compound & symmetry & method & remark & enthalpy of mixing ΔH$_{mix}$ from the P63/mmc end members Rb$_{2}$NaAs and Cs$_{2}$NaAs [meV per atom] \\
\hline
ordered Cs$_{0.5}$Rb$_{1.5}$NaAs & P3m1 & WC & doubtful: it includes the strain energy of another functional's geometry & 2.750 \\